DFT results

- pristine (111) facet of Pt, ordered monolayer of the phosphonic acid C12H11O3P (R-PO(OH)2 → RPO3H* + ½ H2, R = biphenyl-4-yl), 5 × 10¹⁴ molecules/cm², 2 per cell: r2SCAN+rVV10 on rev-vdW-DF2 geometries (remark: this kind of calculation missed its lab check; such changes were mostly too negative; includes a rearrangement of the surface) change in work function on coating -2.71 eV
- pristine (111) facet of Ir, ordered monolayer of the carboxylic acid C12H25NO2 (R-COOH → RCOO* + ½ H2, R = 11-aminoundecyl), 3.93 × 10¹⁴ molecules/cm², 1 per cell: r2SCAN+rVV10 on rev-vdW-DF2 geometries (remark: this kind of calculation missed its lab check; such changes were mostly too negative) change in work function on coating -2.87 eV
- pristine (111) facet of Ag, ordered monolayer of the carboxylic acid C3H6O2 (R-COOH → RCOO* + ½ H2, R = ethyl), 5.56 × 10¹⁴ molecules/cm², 2 per cell: optB88-vdW on rev-vdW-DF2 geometries (remark: this kind of calculation missed its lab check; such changes were mostly too negative; noisy by about 0.05 eV) change in work function on coating -0.20 eV
- bare (110) surface of RuAl, ordered monolayer of the alcohol C18H38O (R-OH → RO* + ½ H2, R = octadecyl), 3.19 × 10¹⁴ molecules/cm², 2 per cell: BEEF-vdW on rev-vdW-DF2 geometries (remark: this kind of calculation missed its lab check; r2SCAN+rVV10's magnetism here may be an artefact; such changes were mostly too negative) change in work function on coating -1.50 eV
- bare β-Ga₂O₃(010), ordered monolayer of the alcohol C12H26O (R-OH → RO* + H*, R = dodecyl, H* on a surface anion), 2.91 × 10¹⁴ molecules/cm², 2 per cell: r2SCAN+rVV10 on rev-vdW-DF2 geometries (remark: this kind of calculation missed its lab check; such changes were mostly too negative) change in work function on coating (the step in the vacuum level, with no band bending) -1.35 eV
- pristine (111) facet of Al, ordered monolayer of the alkyne C20H38 (R-C≡CH → RCC* + ½ H2, R = octadecyl), 4.84 × 10¹⁴ molecules/cm², 1 per cell: rev-vdW-DF2 (remark: this kind of calculation missed its lab check; such changes were mostly too negative; a thicker slab binds a little more weakly) change in work function on coating -1.45 eV
- uncoated rutile-phase SnO₂(110), ordered monolayer of the phosphonic acid C8H19O3P (R-PO(OH)2 → RPO3H* + H*, R = octyl, H* on a surface anion), 4.66 × 10¹⁴ molecules/cm², 2 per cell: BEEF-vdW on rev-vdW-DF2 geometries (remark: this kind of calculation missed its lab check; sensitive to the slab's thickness; such changes were mostly too negative; not every molecule is bonded to the surface; a proton has passed between the heads, so the equation gives their average form) change in work function on coating (the step in the vacuum level, with no band bending) -1.52 eV
- bare Ni(111), ordered monolayer of the carboxylic acid C13H10O2 (R-COOH → RCOO* + ½ H2, R = biphenyl-4-yl), 3.21 molecules per nm², 1 per cell: rev-vdW-DF2 (remark: this kind of calculation missed its lab check; such changes were mostly too negative) change in work function on coating -1.28 eV
- bare tetragonal SrTiO3(001), SrO-ended, ordered monolayer of the phosphonic acid C6H7O3P (R-PO(OH)2 → RPO3H* + H*, R = phenyl, H* on a surface anion), 4.95 × 10¹⁴ molecules/cm², 3 per cell: optB88-vdW on rev-vdW-DF2 geometries (remark: this kind of calculation missed its lab check; such changes were mostly too negative) change in work function on coating (the step in the vacuum level, with no band bending) 1.56 eV
- uncoated rutile-phase TiO₂(110), ordered monolayer of the thiol C11H25NS (R-SH → RS* + H*, R = 11-aminoundecyl, H* on a surface anion), 5.23 × 10¹⁴ molecules/cm², 2 per cell: optB88-vdW on rev-vdW-DF2 geometries (remark: this kind of calculation missed its lab check; sensitive to the slab's thickness; such changes were mostly too negative; not every molecule is bonded to the surface; protons moved, so the layer isn't quite the equation's product) change in work function on coating (the step in the vacuum level, with no band bending) -0.37 eV
- bare wurtzite ZnO(10-10), ordered monolayer of the thiol C11H25NS (R-SH → RS* + H*, R = 11-aminoundecyl, H* on a surface anion), 3.98 molecules per nm², 2 per cell: rev-vdW-DF2 (remark: this kind of calculation missed its lab check; such changes were mostly too negative) change in work function on coating (the step in the vacuum level, with no band bending) -0.30 eV
- pristine (0001) facet of Co, ordered monolayer of the phosphonic acid C18H39O3P (R-PO(OH)2 → RPO3H* + ½ H2, R = octadecyl), 3.17 × 10¹⁴ molecules/cm², 1 per cell: rev-vdW-DF2 (remark: this kind of calculation missed its lab check; such changes were mostly too negative) change in work function on coating -1.09 eV